Simulation summary

LaIr2Sb2 in No. 129 was studied in r2SCAN, where its net spin moment (with spin-orbit coupling) equals 0.33 μB per formula unit.
Na3TlF7 in No. 8 was studied in r2SCAN, where its net spin moment (with spin-orbit coupling) equals 1.00 μB per formula unit.